PET-OMAD-S+D3(BJ) (machine-learned potential) run on ordered AlSe0.75S0.25 (space group P3m1, trigonal) finished: lowest zone-centre optic mode frequency (negative when imaginary) = -30.70 1/cm
DFT (PBEsol) run on Sr2RuSnO6 (space group C2/m, monoclinic), under +3% shear between [010] and [001] finished: computed band gap = 0.00 eV
DFT (LDA) run on InGaSb2 (space group P3m1), -1% biaxial strain in the (10-10) plane (remark: without LO-TO splitting) finished: highest-frequency Γ mode without LO–TO splitting = 215 1/cm
DFT (PBEsol) run on InSn (space group P63/mmc, hexagonal), (11-20) in-plane biaxial strain of +0.5% finished: lowest zone-centre optic mode frequency (negative when imaginary) = 75.16 1/cm